Computed values

- PtSiS (space group Pca21): G0W0@r2SCAN energy difference between the lowest direct and fundamental quasiparticle gaps (G₀W₀, r²SCAN starting point) 0.50 eV
- tetragonal TaYBa2O6: G0W0@r2SCAN energy difference between the lowest direct and fundamental quasiparticle gaps (G₀W₀, r²SCAN starting point) 0.05 eV